First-principles data

[HSE06 on r2SCAN+rVV10 geometries] a 5-layer stack of WSe2 in AbA BaB AcA CbC BcB stacking, sites lettered from the bottom, anions in capitals (remark: not checked against measurements): Γ-point valence band edge referenced to the upper vacuum level = -5.277 eV, layer 1 contribution to the VBM (layers counted from the bottom) = 2 %, layer 2 contribution to the VBM (layers counted from the bottom) = 12 %, layer 3 contribution to the VBM (layers counted from the bottom) = 34 %, layer 4 contribution to the VBM (layers counted from the bottom) = 41 %, layer 5 contribution to the VBM (layers counted from the bottom) = 12 %
[rev-vdW-DF2 with spin-orbit coupling] Bernal-stacked bilayer BN in the parallel Ab Bc configuration, out-of-plane pressure of 2 GPa, stacking labeled bottom to top, anions in uppercase (remark: not checked against measurements): Ev(K) vs. top-surface vacuum level = -5.868 eV, layer 1 contribution to the VBM (layers counted from the bottom) = 100 %, layer 2 contribution to the VBM (layers counted from the bottom) = 0.00 %, E_CBM(M) − E_vac (top side) = -1.472 eV, CBM weight on layer 1 from the bottom = 34 %, CBM weight on layer 2 from the bottom = 66 %
[HSE06 on r2SCAN+rVV10 geometries] 5-layer WS2 slab with the stacking sequence AbA-BaB-AcA-BaB-AbA, site letters run upward through the stack, cations lowercase and anions uppercase (remark: not checked against measurements): Γ-point valence band edge referenced to the upper vacuum level = -5.504 eV, layer 1 contribution to the VBM (layers counted from the bottom) = 4 %, layer 2 contribution to the VBM (layers counted from the bottom) = 24 %, layer 3 contribution to the VBM (layers counted from the bottom) = 42 %, layer 4 contribution to the VBM (layers counted from the bottom) = 24 %, layer 5 contribution to the VBM (layers counted from the bottom) = 4 %
[rev-vdW-DF2 with spin-orbit coupling] a stack of α-In2Se3 (fourfold side down), α-In2Se3 (fourfold side down) and α-In2Se3 (fourfold side up) (bottom to top) in AbBcA BcCaB CbAaC stacking, sites lettered from the bottom, anions in capitals (remark: not checked against measurements; rough, as the gap is nearly or fully closed): Ev relative to the top-surface vacuum level (maximum at k = 0.35 × ΓM from Γ) = -5.170 eV, layer 1 contribution to the VBM (layers counted from the bottom) = 0.00 %, layer 2 contribution to the VBM (layers counted from the bottom) = 72 %, layer 3 contribution to the VBM (layers counted from the bottom) = 28 %, CB edge position (0.04 of the way from the zone centre to K) vs. top vacuum level = -5.184 eV, CBM weight on layer 1 from the bottom = 6 %
[r2SCAN+rVV10] bilayer of H-WSTe (S-W-Te from the bottom) on WSe2 in AbA BcB stacking, anion positions in capital letters, lowest plane first, strained to remove the lattice mismatch (remark: not checked against measurements): Γ-point valence band edge referenced to the upper vacuum level = -3.796 eV, layer 1 contribution to the VBM (layers counted from the bottom) = 57 %, layer 2 contribution to the VBM (layers counted from the bottom) = 43 %, CB edge position (0.56 of the way from the zone centre to K) vs. top vacuum level = -3.048 eV, CBM weight on layer 1 from the bottom = 3 %, CBM weight on layer 2 from the bottom = 97 %
[rev-vdW-DF2] monolayer PtSe2 on monolayer HfSe2 (parallel, AbC BcA stacking), anion positions in capital letters, lowest plane first, strained to remove the lattice mismatch (remark: not checked against measurements): Ev vs. top-surface vacuum level = -5.676 eV, E_CBM w.r.t. the vacuum above the top surface = -5.219 eV
[HSE06 on r2SCAN+rVV10 geometries] an antiparallel bilayer of HfSe2 in AbC AcB stacking, at -2% biaxial strain, sites lettered from the bottom, anions in capitals (remark: not checked against measurements): Γ-point valence band edge referenced to the upper vacuum level = -5.790 eV, layer 1 contribution to the VBM (layers counted from the bottom) = 78 %, layer 2 contribution to the VBM (layers counted from the bottom) = 22 %, E_CBM(M) − E_vac (top side) = -4.882 eV, CBM weight on layer 1 from the bottom = 1 %, CBM weight on layer 2 from the bottom = 99 %
[LDA] a 5-layer stack of MoS2 in AbA CaC AcA BaB AbA stacking, sites lettered from the bottom, anions in capitals (remark: not checked against measurements): Ev vs. top-surface vacuum level = -5.358 eV, E_CBM w.r.t. the vacuum above the top surface = -4.573 eV